Formula & Space group & Method & Energy of formation [eV per atom] \\
\hline
CaGeCl4 & C2 & r²SCAN+rVV10 & -1.8 \\